Computed values

| Crystal | Space group | System | Method | Result |
|---|---|---|---|---|
| ZnCu2Al2Te6 | P1 | - | LDA | DOS near EF (about ±0.4 eV) 0.452 states/eV per atom |
| Ru2In3Pb | Pmmm | - | r²SCAN | DOS near EF (about ±0.4 eV) 0.544 states/eV per atom; energy relative to the ordered Fmmm structure 2.074 meV atom⁻¹ |
| SrRhAs | P213 | - | rMS-RPBEl | DOS near EF (about ±0.4 eV) 0.323 states/eV per atom |
| CoPt7 | Fm-3m | ferromagnetic order | TM | DOS near EF (about ±0.4 eV) 1.073 states/eV per atom; spin polarization near the Fermi level -15.72 %; maximum atom-resolved spin moment 2.215 Bohr magnetons |
| Ga7N5P2 | I-4m2 | -2% uniaxial strain along [001] | PBEsol | DOS near EF (about ±0.4 eV) 0.074 states/eV per atom; E_strain 1.880 meV atom⁻¹; uniaxial stress (tension positive) -2.269 GPa |
| TaTi3Si4C8 | R3m | at p = 2 GPa | r²SCAN+SOC | DOS near EF (about ±0.4 eV) 0.162 states/eV per atom |
| HfIrSn | Pnma | - | mBEEF | DOS near EF (about ±0.4 eV) 0.440 states/eV per atom; energy per atom referenced to the P-62m structure 195.1 meV atom⁻¹ |
| ordered Ba0.5Ca0.5Pb2 | Pnma | (010) plane strained biaxially by +4.5%, remaining dimensions unchanged | r²SCAN | DOS near EF (about ±0.4 eV) 0.504 states/eV per atom; E_strain 28.33 meV atom⁻¹; avg. in-plane stress (+ = tension) 2.533 GPa |
| In6AlP3As4 | R3m | - | r²SCAN | DOS near EF (about ±0.4 eV) 0.401 states/eV per atom |
| WTa3Te8 | P-6m2 | at p = 4 GPa | optB88-vdW | DOS near EF (about ±0.4 eV) 0.576 states/eV per atom |
| SnTi3Se6Te2 | P3m1 | at p = 4.5 GPa | vdW-DF-cx | DOS near EF (about ±0.4 eV) 0.479 states/eV per atom |
| TaMo2O8 | P-3m1 | - | rev-vdW-DF2 | DOS near EF (about ±0.4 eV) 0.285 states/eV per atom |
| Zr4Ni4Si3Ge | Pm | - | r²SCAN+rVV10 | DOS near EF (about ±0.4 eV) 0.424 states/eV per atom |
| ordered Ge2.5Si2.5C | Cm | - | BLYP | DOS near EF (about ±0.4 eV) 0.114 states/eV per atom |
| C3HFTe3 | P21/c | at p = 4 GPa | rVV10 | DOS near EF (about ±0.4 eV) 0.183 states/eV per atom |
| Hf4CdC3 | P63/mmc | - | r²SCAN | DOS near EF (about ±0.4 eV) 0.248 states/eV per atom |
| CdSiAs2 | Amm2 | - | HSE06 | DOS near EF (about ±0.4 eV) 0.175 states/eV per atom |
| CaIr2In9 | P6/mmm | constrained to the BaIr2In9 lattice | PBEsol | DOS near EF (about ±0.4 eV) 0.325 states/eV per atom |
| TaPt2Al2Ge | I4/mmm | - | HSE06 | DOS near EF (about ±0.4 eV) 0.310 states/eV per atom |
| TaMoSi2C4 | P3m1 | - | MS-PBEl | DOS near EF (about ±0.4 eV) 0.392 states/eV per atom |
| Ir3Co | Imm2 | spins 120° spiral | LDA | DOS near EF (about ±0.4 eV) 1.349 states/eV per atom; maximum atom-resolved spin moment 1.166 Bohr magnetons; E − E(parallel-spin start) 36.87 meV per Co atom |
| α-IrSn4 | - | - | optB88-vdW | DOS near EF (about ±0.4 eV) 0.278 states/eV per atom |
| CeAgCd2 | Pm-3m | - | r²SCAN | DOS near EF (about ±0.4 eV) 1.208 states/eV per atom; spin polarization near the Fermi level 56.78 %; maximum atom-resolved spin moment 1.361 Bohr magnetons |
| La4Ni8AgPdSb6 | I-42m | - | r²SCAN | DOS near EF (about ±0.4 eV) 0.584 states/eV per atom |